Simulation summary

crystal  space group  case  method  remark  energy of formation [eV/atom]  measured
MgGeO3  Cm  -  LDA  doubtful: it includes the strain energy of another functional's geometry  -2.23  MgGeO3 (phase not stated): formation enthalpy -1208.3 kJ/mol (298 K)
monoclinic Co2GeSi  P2_1, No. 4  -  r²SCAN+rVV10  -  -0.27  -
Fe2Co2PtNi  P4mm  -  SevenNet-0 (machine-learned potential)  -  0.02  -
tetragonal AlGaN2  P4/mmm, No. 123  -  PET-MAD-S 1.6 (machine-learned potential)  -  -0.82  -
rhombohedral GaSc4N5  R-3m, No. 166  -  MACE-MPA-0+D3(BJ) (machine-learned potential)  -  -1.74  -
tetragonal Al2GaScN4  P-42m, No. 111  -  LAK  doubtful: it includes the strain energy of another functional's geometry  -1.33  -
CoCuAl2  P4/mmm  -  r2SCAN  doubtful: it includes the strain energy of another functional's geometry  -0.41  -
monoclinic AlGaAs2  P2/m, No. 10  -  PBEsol  -  -0.17  -
GeSi3C3Sn  C2  -  optB88-vdW  doubtful: it includes the strain energy of another functional's geometry  0.28  -
trigonal AgRbCl2  P-3m1, No. 164  -  r2SCAN  -  -1.35  -
BiInTa2Se8  P2  -  PBE+D3(BJ)  -  -0.52  -
tetragonal rutile vanadium(IV) oxide  -  started as P21/c  PBE  -  -2.36  formation enthalpy -713 kJ/mol, or -2.46 eV/atom (tetragonal)
calcite-type AlBO3  R-3c  -  LDA  doubtful: it includes the strain energy of another functional's geometry  -3.18  -
monoclinic Mo2Nb2Se5Te3  Pm, No. 6  -  LDA  doubtful: it includes the strain energy of another functional's geometry  -0.60  -
ZrGe2SiO8  C2/m  -  LDA  -  -2.64  -
YMnGa  P4/nmm  -  PBEsol  -  -0.32  -